First-principles data

| compound | symmetry | method | result |
|---|---|---|---|
| tetragonal LiSr₂AuO₄ | P4/mmm | HSE06 | calculated E_gap 3.04 eV |
| tetragonal Y₂InGa₂Sb₅ | I4mm | OFR2 | enthalpy of formation -0.41 eV/atom |